First-principles data

r2SCAN+U predicts that NaFeP2O7 [P21/c] has a B/G of 1.67, a longitudinal elastic wave velocity (vl) of 6.67 km/s, a transverse speed of sound of 3.85 km/s, an average sound speed v_avg of 4.28 km/s, a ΘD of 560 K and a κL,min of 1.5 W/m-K.
r²SCAN gives K7(P6O18)(NO3)·H2O [P1] a B/G of 1.96, a longitudinal elastic wave velocity (vl) of 4.39 km/s, a transverse speed of sound of 2.42 km/s, an average sound speed v_avg of 2.69 km/s, a ΘD of 328 K and a κL,min of 0.86 W/m-K.
When S (Fddd) is measured, the Debye temperature is 165 K (for 0 to 10 K). r2SCAN+rVV10 predicts that S [P3_221] has a B/G of 1.69, a longitudinal elastic wave velocity (vl) of 3.86 km/s, a transverse speed of sound of 2.22 km/s, an average sound speed v_avg of 2.46 km/s, a ΘD of 255 K and a κL,min of 0.56 W/m-K.
r²SCAN gives YCoRuB2 [I-4m2] (remark: metallic, and in good metals electrons carry most of the heat) a B/G of 1.56, a longitudinal elastic wave velocity (vl) of 6.03 km/s, a transverse speed of sound of 3.54 km/s, an average sound speed v_avg of 3.93 km/s, a ΘD of 496 K and a κL,min of 1.3 W/m-K.